DFT results

Crystal, Space group, System, Functional, Remark, Substitutional energy [eV]
Ir2Pt, Cmcm, "Ni substituting for Pt, 1 in 12", GGA-PBEsol, -, -0.1
orthorhombic Pt₂Al, Pnma, "Sn_Al defect, 1/8 substitution", r²SCAN, -, 1.8
cubic Nb₆IrSn, Pm-3, "Zn_Sn defect, 1/4 substitution", HSE06, doubtful: it includes the strain energy of another functional's geometry, 0.3
rhombohedral Hf₂Zr₂C₃O, R-3m, "N_O defect, 1/4 substitution", GGA-PBEsol, -, 1.5